First-principles data

compound, method, result
CHCCH adsorbed on Mo(321), rev-vdW-DF2, nearest-neighbour C_ads–Mo_surf distance 2.15 Å; nearest-neighbour H_ads–Mo_surf distance 2.15 Å; longest C-H bond length in the adsorbate 1.14 Å; longest carbon-carbon bond length in the adsorbate 1.43 Å
Mo/N-terminated β-Mo2N(001) with adsorbed CH, rev-vdW-DF2, nearest-neighbour C_ads–Mo_surf distance 2.21 Å; adsorbate C–H bond length 1.12 Å